First-principles data

We ran SCAN on anti-Ruddlesden-Popper Sr4Sb2O and found that its formation enthalpy is -1.77 eV atom⁻¹.

When WSeTe (#160) is calculated with SevenNet-0+D3(BJ) (machine-learned potential), the formation enthalpy is -0.38 eV atom⁻¹.

When PtInSn (#123) is calculated with DFT-PBEsol, the formation enthalpy is -0.50 eV atom⁻¹.

We ran DFT (LDA) on CsCd4P3 (R-3m) and found that its formation enthalpy is -0.18 eV atom⁻¹.

We ran PET-OMat-S (machine-learned potential) on AlB3N2P2 (#156) and found that its formation enthalpy is -0.53 eV atom⁻¹.

We ran optB86b-vdW on GeSi5C6 (#156) (remark: doubtful: it includes the strain energy of another functional's geometry) and found that its formation enthalpy is -0.17 eV atom⁻¹.

We ran DFT-r2SCAN on CsVI3 (#194) (ferromagnetic order) and found that its formation enthalpy is -1.40 eV atom⁻¹.

When Sr3Nb2SnO9 (P-3m1) is calculated with DFT-PBEsol, the formation enthalpy is -2.71 eV atom⁻¹.

When CdAuAlS4 (#160) is calculated with DFT-PBEsol, the formation enthalpy is -0.37 eV atom⁻¹.

When CuCd3Zn2O6 (P3m1) is calculated with DFT-PBE, the formation enthalpy is -0.99 eV atom⁻¹.

We ran DFT (LDA) on CSi11 (P3m1) and found that its formation enthalpy is 0.17 eV atom⁻¹.

When PbNiSn (#142) is calculated with DFT-PBE, the formation enthalpy is -0.03 eV atom⁻¹.

We ran PBE+U on BaFeMn2O6 (C2/m) and found that its formation enthalpy is -2.12 eV atom⁻¹.

We ran DFT-PBEsol on Ga5InP4As2 (#8) and found that its formation enthalpy is -0.33 eV atom⁻¹.

When Ti3Ta3Al2C4 (#164) is calculated with PW91 (remark: doubtful: it includes the strain energy of another functional's geometry), the formation enthalpy is -0.77 eV atom⁻¹.

When TaNb2P3 (#71) is calculated with MACE-MPA-0 (machine-learned potential), the formation enthalpy is -0.55 eV atom⁻¹.